Calculated properties

At the DFT (PBE) level, neutral Si on the Ge site in Mg2GeSiN4 (Pc) (32-atom simulation cell, with respect to the elemental phases) (remark: doubtful: it includes the strain energy of another functional's geometry) shows a formation energy of -2.40 eV. According to DFT (PBE), a neutral O vacancy in ZnO (Immm) (under -1% of biaxial strain in the (110) plane, 32-atom cell, O-rich) has a formation energy of 3.88 eV. According to DFT-LDA, a neutral B vacancy defect in w-BN (B-rich chemical potentials, 48 atoms per supercell, biaxial ε∥ = +2.4% in (0001)) (remark: doubtful: it includes the strain energy of another functional's geometry) has a formation energy of 8.51 eV. At the PET-OMat-S (machine-learned potential) level, a neutral Hg vacancy in CdHgS2 (P-4m2) (32-atom cell, from the pure elements) shows a formation energy of 2.64 eV. At the DFT (PBE) level, a neutral O vacancy defect (site 3 of 3) in CaV2O6 (C2/m) (27-atom simulation cell, with respect to the elemental phases) shows a formation energy of 4.25 eV. According to DFT (PBEsol), a neutral N vacancy defect (next to 4 Mo and 2 W) in ordered W0.5Mo0.5N (Pmc2_1) (32-atom simulation cell, with respect to the elemental phases) has a formation energy of 1.96 eV. At the DFT (PBEsol) level, a neutral Te-on-Ag antisite in AgSbTe2 (R-3m) (28-atom cell, from the pure elements) shows a formation energy of 0.59 eV. According to optB88-vdW, neutral interstitial Ga in InGaAl2N4 (Cm) (32-atom simulation cell, with respect to the elemental phases) (remark: doubtful: it includes the strain energy of another functional's geometry) has a formation energy of 6.27 eV. According to SevenNet-l3i5 (machine-learned potential), a neutral Au vacancy defect (next to 7 In and 1 Sn) in Au2In3Sn (R3m) (24-atom simulation cell, with respect to the elemental phases) has a formation energy of 0.90 eV. At the optB88-vdW level, neutral Pd on the Se site (next to 2 Pd and 1 Pt) in PtPdSe4 (P2/m) (24-atom simulation cell, with respect to the elemental phases) (remark: doubtful: it includes the strain energy of another functional's geometry) shows a formation energy of 0.76 eV. According to PET-MAD-S 1.6 (machine-learned potential), a neutral Ga vacancy in Th2Ga (I4/mcm) (24-atom cell, Th-rich) has a formation energy of 0.58 eV. According to DFT-LDA, a neutral Ni vacancy (11-fold site) in Ni2P (P31m) (27-atom cell, P-rich) (remark: doubtful: it includes the strain energy of another functional's geometry) has a formation energy of -0.02 eV. At the MACE-MPA-0 (machine-learned potential) level, neutral Ga on the As site (next to 3 Ga and 1 In) in InGa2SbAs2 (P3m1) (24-atom simulation cell, with respect to the elemental phases) shows a formation energy of 0.87 eV. At the DFT (PBEsol) level, neutral O at an interstitial site in Hf8N5 (P-4m2) (in the hafnium-rich limit, using a cell of 26 atoms) shows a formation energy of -4.76 eV. At the DFT-LDA level, neutral Ge on the S site (next to 1 Ge and 2 Sn) in SnGe3S2Se2 (Pm) (32-atom simulation cell, with respect to the elemental phases) (remark: doubtful: it includes the strain energy of another functional's geometry) shows a formation energy of 2.54 eV. At the r2SCAN+rVV10 level, neutral S on the Se site (site 3 of 4) in ordered GeS0.25Se1.75 (C2) (36-atom simulation cell, with respect to the elemental phases) (remark: doubtful: it includes the strain energy of another functional's geometry) shows a formation energy of -0.19 eV.